Calculated properties

## TaSnSe4 (space group P-3m1), neutral Sn-on-Se antisite (next to 3 Ta), 24-atom cell, from the pure elements
PET-OMAD-S (machine-learned potential) results
remark: doubtful: it includes the strain energy of another functional's geometry
energy of formation: 2.02 eV

## YScGaN3 (space group P3m1), S substituting for N (next to 3 Ga and 3 Y), under -3% of biaxial strain in the (0001) plane, 1 in 12
PBE results
substitution energy E_sub: 1.46 eV

## ordered Sc0.5Ga0.5N (space group P3m1), neutral N self-interstitial, 36 atoms per supercell
PBEsol results
total magnetic moment per cell: 1 μB
highest spin moment of any atom: 0.356 μB

## AlB2-type CrB2 (space group P6/mmm)
PBEsol results
directionally averaged resistivity–mean free path product: 5.645 10⁻¹⁶ Ω m²
ρλ perpendicular to the c-axis: 6.770 10⁻¹⁶ Ω m²
ρ0λ along c: 4.237 10⁻¹⁶ Ω m²

## NbC, (110) thin film, thickness of about 13 Å, with substitution of the outermost Nb by V
PBEsol results
density of states within about 0.2 eV of the Fermi energy: 0.512 states/eV per atom

## CuTe, neutral Te vacancy in a sheet, 32-atom cell
LDA results
density of states within about 0.4 eV of the Fermi energy: 0.390 states/eV per atom

## Co6MoSi6(10-11) surface (space group P6/mmm), t_film = 11.0 Å
LDA results
electron work function: 5.12 eV

## SrCaSi(010) surface (space group Pnma), t_film = 7.3 Å
MACE-MPA-0 (machine-learned potential) results
surface energy: 0.67 J m⁻²

## HfTaNbC3(11-20) surface (space group P3m1), t_film = 9.5 Å
PBEsol results
electron work function: 3.82 eV

## ScSbSTe2, Ge atom occupying a Sb lattice site in a sheet, doped with 25% germanium
PBE results
remark: doubtful
electron work function: 4.63 eV

## 3C-SiC (space group F-43m), (110) surface, 4.6 Å film, hydrogen-capped
PBE0@PBE results
ionisation energy: 6.24 eV

## Ba2IrO4 (space group I4/mmm), (001) surface, 13.1 Å film
LDA results
surface energy: 0.58 J m⁻²

## Cu3TaSeS3 (space group R3m)
PET-OMat-S (machine-learned potential) results
heat of formation: -0.61 eV per atom

## BaCa5(100) surface (space group C2/m), t_film = 9.8 Å
r²SCAN results
calculated bandgap energy: 0.00 eV

## In3P2As(010) surface (space group Imm2), t_film = 18.9 Å
PBEsol results
surface energy: 0.69 J m⁻²

## ordered Mg0.2Zn0.8Te (space group R3m)
RPBE results
directionally averaged hole effective mass (harmonic mean): 0.250 mₑ